Formula	Space group	Method	Result	lab value
Na2ZnGe (sodium zinc germanide)	F-43m	PET-OMat-S (machine-learned potential)	C11 48.80 GPa; C12 21.21 GPa; C44 -8.94 GPa	-
B2 CdSc	-	DFT-PBEsol	C44 63.30 GPa; direction-averaged ωp 4.165 eV; direction-averaged ρλ 11.27 10⁻¹⁶ Ω m²; Poisson's ratio (Voigt–Reuss–Hill average) 0.295; polycrystalline longitudinal elastic wave velocity vl 4.484 km s⁻¹; vt (polycrystal) 2.418 km s⁻¹	-
Cu3Rh intermetallic	Pm-3m	DFT-PBEsol	B0 194 GPa	-
rock-salt ZnSe	-	PET-OMAD-S (machine-learned potential)	B0 77 GPa	ZnSe (zincblende, F-43m): bulk modulus 62.4 GPa